First-principles data

## LiCu$_{2}$InTiSe$_{4}$ in P-42m
vdW-DF-cx results
m$_{e}$*: 0.90 m0